orthorhombic Ru5RhCo10 in C222; PET-OMat-S (machine-learned potential); V/N 11.8 Å³ per atom